crystal & space group & method & remark & formation energy referenced to the R3m phases of LaYBiTe and LaYBiSe [meV/atom] \\
\hline
Bi3 La3 Se1 Te2 Y3 & Cm & rVV10 & doubtful: it includes the strain energy of another functional's geometry & 6.526 \\